Calculated properties

monoclinic GaBNP (C2/m) was studied in r2SCAN+rVV10, where its V/N equals 13.7 Å3/atom.
monoclinic Fe3PtNi4 (C2/m) ((010) biaxial strain, ε = -4.5%) was studied in LDA, where its net magnetic moment μ equals 1.32 μB/atom.
cubic PtN2 (Pa-3) ((001) biaxial strain, ε = -0.8%) was studied in HSE06 (remark: doubtful), where its me* equals 0.58 m_e.
Within LDA, MnRh4CuGa2 (P4/mmm) is found to have a density of states within about 0.2 eV of the Fermi energy of 0.741 states/eV per atom, a spin polarization near the Fermi level of 57.28 % and a maximum local spin moment of 3.025 μB.
Within BEEF-vdW, SrCa4O5 (C2/m) (remark: doubtful: it includes the strain energy of another functional's geometry) is found to have an E_f of -2.99 eV/atom.
In2TaNbO8 (P2) (+1.2% biaxial strain in the (010) plane) was studied in HSE06@PBE, where its calculated electronic band gap equals 5.17 eV.
Within r2SCAN, trigonal CsGeBiCl6 (P312) (with the lattice vectors of CsGeBiBr6) is found to have a calculated electronic band gap of 3.33 eV.
tetragonal Ni3Ir4 (I4/mmm) was studied in MACE-MPA-0 (machine-learned potential), where its lowest ω_opt(Γ) (< 0 if imaginary) equals 61.05 cm^-1.
orthorhombic Ta6W5Ru (Immm) was studied in SOGGA11, where its density of states within about 0.4 eV of the Fermi energy equals 0.572 states/eV per atom.
Within PET-OMat-S (machine-learned potential), Sr3Al2In4 (C2/m) is found to have an E_f of -0.36 eV/atom.
SrTa2Sb2O11 (Cm) was studied in PBEsol, where its calculated minimum vertical band gap equals 1.954 eV.
Within r2SCAN, Zr12In2BiAs (Fm-3) is found to have a V/N of 22.2 Å3/atom.
Within vdW-DF2, trigonal Ba5V5O14 (P-3m1) is found to have a net magnetic moment μ of 0.21 μB/atom.
cubic ZrRh2Ga (Fm-3m) was studied in r2SCAN, where its density of states within about 0.2 eV of the Fermi energy equals 0.810 states/eV per atom and its average vF equals 3.146 10⁵ m/s.
tetragonal SnTe3 (P4/nmm) was studied in PBEsol, where its E_f equals -0.12 eV/atom.
Within MS-PBEl, hexagonal Mo3VS8 (P6_3/mmc) (remark: doubtful: it includes the strain energy of another functional's geometry) is found to have an E_f of -0.77 eV/atom.
Y2VCo2 (Immm) was studied in vdW-DF-cx (remark: doubtful: it includes the strain energy of another functional's geometry), where its E_f equals -0.17 eV/atom.
tetragonal Ta2Nb5 (I4/mmm) was studied in SevenNet-0 (machine-learned potential), where its E_f equals -0.01 eV/atom.
Within PBEsol, tetragonal Sr3Ga2Cu2O5Se2 (I4/mmm) (uniaxial strain ∥ [100]: -0.5%) is found to have a total energy per atom referenced to zero strain of 0.122 meV atom⁻¹ and a uniaxial stress (tension positive) of -0.496 GPa.
tetragonal CaLaZn (I4mm) was studied in PBEsol, where its a equals 3.608 Å, its unit cell dimension c equals 13.36 Å, its calculated density equals 4.667 g/cm3 and its ⟨dNN⟩ equals 3.129 Å.
Within PET-OMat-S (machine-learned potential), cubic MgTaCo2 (Fm-3m) is found to have a lowest ω_opt(Γ) (< 0 if imaginary) of 182.9 cm^-1.
cubic MgPb3Se4 (P-43m) was studied in HSE06, where its calculated minimum vertical band gap equals 1.559 eV and its hole eff. mass (directional harmonic avg.) equals 0.507 m_e.
Within PBEsol, trigonal Rb2LiCrH6 (P-3m1) (remark: without LO-TO splitting) is found to have a highest-frequency Γ mode without LO–TO splitting of 1502 cm^-1.
Within PBEsol+SOC, KFeO6I (P312) (at 5 GPa) is found to have a maximum local spin moment of 1.677 μB and a largest orbital moment magnitude on any atom of 0.003 μB.